First-principles data

| formula | case | method | average distance between the defect B atom and 3 neighboring C atoms [angstrom] | total spin magnetic moment [μ_B] |
|---|---|---|---|---|
| cubic diamond (carbon) | $\mathrm{Ge_{C}}$-$\mathrm{B_{C}}$, charge 0, C3v symmetry | DFT (r2SCAN) | 1.534 | 1 |